compound, system, theory, remark, conduction band energy at the Γ point with respect to the CBM in the pristine host [eV], "change in Γ-valley energy upon doping, measured from the conduction band edge [eV]", undoped-host conduction valley offset from the CBM at 0.81 along Γ→X [eV], doping-induced shift of the conduction band valley at 0.81 of the way from Γ to X relative to the band edge [eV]
"Mg-doped Ge (Fd-3m, 3.12 at.% substitutional Mg, 1.4×10²¹ cm⁻³)", "periodic array of neutral dopants, at the undoped r2SCAN lattice, no spin-orbit coupling, conduction band edge taken at L", TASK on r2SCAN geometries, not checked against measurements, -0.077, 0.057, 0.439, -0.022